First-principles data

CaHg2ZnTe4 (I-4) by r²SCAN+rVV10 => formation energy per atom -0.6 eV per atom
K$_2$MgSnTe$_4$ (I$\bar{4}$2m, no. 121) by r²SCAN+rVV10 => formation energy per atom -0.9 eV per atom
Ac$_7$Pt$_5$Tl (Cmcm, no. 63) by r2SCAN => formation energy per atom -1.1 eV per atom
Pb$_{15}$SnO$_{16}$ (Cm, no. 8) by HSE06+D3 => formation energy per atom -1.1 eV per atom
La2CdBi4 (P-4m2) by r²SCAN+rVV10 => formation energy per atom -0.8 eV per atom
V$_3$Mo$_2$B$_6$ (Cmmm, no. 65) by r2SCAN => formation energy per atom -0.7 eV per atom
Ag$_{16}$PdIn$_{15}$Te$_{24}$Se$_8$ (P1, no. 1) by r²SCAN+rVV10 => formation energy per atom -0.3 eV per atom
Ag4Bi2O5 (Pnna) by HSE06 => formation energy per atom -0.5 eV per atom
Rb$_2$KRhCl$_6$ (P$\bar{3}$m1, no. 164) by HSEsol => formation energy per atom -1.7 eV per atom
strontium aluminate (Cmcm, no. 63) by r2SCAN => formation energy per atom -3.1 eV per atom [observed: SrAl2O4 (P21): formation enthalpy = -554.98 kcal/mol (298 K)]
TbMn6Ge6 (P6/mmm) by r2SCAN => formation energy per atom -0.3 eV per atom
Sc$_2$Zn$_3$Si (Pmc2$_1$, no. 26) by r2SCAN => formation energy per atom -0.5 eV per atom
Cu$_{48}$Sn$_{15}$As (Fmm2, no. 42), NM calculation by r2SCAN => formation energy per atom 0.0 eV per atom
V$_2$SiO$_5$ (Fddd, no. 70) by r2SCAN => formation energy per atom -2.8 eV per atom
RbSm2CuSe4 (Cmcm) by r2SCAN => formation energy per atom -1.8 eV per atom
ordered In$_{0.5}$Ga$_{0.5}$BO$_3$ (R$\bar{3}$, no. 148) by r2SCAN => formation energy per atom -2.3 eV per atom